## CaMn2O4-type Mn₃O₄, at 600 K
r2SCAN+U results
frequency below which heat is carried in 100 nm grains (50%): 102 cm-1
frequency below which heat is carried in 100 nm grains (90%): 471 cm-1